Computed values

Formula & Space group & Functional & Result \\
\hline
Y$_3$GdO$_6$ & C2, monoclinic & r²SCAN & O 2p PDOS per atom integrated over occupied states 4.9; barycentre of the filled part of the O 2p band referenced to the valence band edge E$_v$ -1.47 eV \\
La$_3$GeSb & Cmcm, orthorhombic & r²SCAN+rVV10 & D(E$_F$) with spin-orbit interaction 0.70 per eV per atom \\
CdGa2Br6 & C2/c & r²SCAN+rVV10 & distance between the nearest gallium and bromine atoms 2.32 Å; distance between the nearest cadmium and bromine atoms 2.62 Å \\
Ba$_6$TlTe$_2$I$_3$ & C2/m, monoclinic & r²SCAN+rVV10 & ρλ along the worst axis 227 ×10⁻¹⁶ Ω m² \\